Simulation summary

La4CuZn (P4/mmm) by r2SCAN => formation enthalpy -0.1 eV per atom
Ta2NbMoSe8 (P-6m2, #187) by rVV10 => formation enthalpy -0.7 eV per atom
MgZrRuRh (F-43m, #216) by HSE06 (remark: doubtful: it includes the strain energy of another functional's geometry) => formation enthalpy -0.7 eV per atom
SnSi3Ge2C2 (Pm) by PBEsol => formation enthalpy 0.5 eV per atom
Ba6SeS4 (C2/m, #12) by SOGGA11 => formation enthalpy -1.7 eV per atom
In4BiSb3 (I4mm, #107) by MACE-MPA-0 (machine-learned potential) => formation enthalpy 0.0 eV per atom
IrAlO4 (Cmmm, #65) by PBEsol => formation enthalpy -1.7 eV per atom
SnTe5 (Cmcm, #63) by r²SCAN+rVV10 => formation enthalpy 0.1 eV per atom
La3Ni4Si2 (C2/m, #12) by HSE06 (remark: doubtful: it includes the strain energy of another functional's geometry) => formation enthalpy -0.6 eV per atom
Sb2Si2O7 (C2/m) by PBEsol (remark: doubtful: it relaxed to a cell whose proportions differ from the given one's by over 8%) => formation enthalpy -2.1 eV per atom
Ti2WSi2 (P4/mbm) by PBEsol => formation enthalpy -0.7 eV per atom
CaGeSeO6 (P312) by MS0 (remark: doubtful: it includes the strain energy of another functional's geometry) => formation enthalpy -1.8 eV per atom